Calculations on CaPd₉Sb₂ (space group P4/mmm, tetragonal) with r²SCAN yield a unscreened plasma energy of free electrons of 2.87 eV, a least unscreened plasma energy over polarisations of 2.81 eV, a plasmonic quality −ε1/ε2 at 633 nm of 0.19, a sunlight absorbed by an opaque piece of 38 %, a daylight through a 10 nm film of 19 % and a width of hyperbolic range of 0.00 eV.

Calculations on SrPdBi (space group P63/mmc) with r2SCAN+rVV10 yield a unscreened plasma energy of free electrons of 4.27 eV, a least unscreened plasma energy over polarisations of 1.88 eV, a lowest plasmon of 1.67 eV, a width of clear window above plasmon of 0.00 eV, a sunlight absorbed by an opaque piece of 51 % and a daylight through a 10 nm film of 37 %.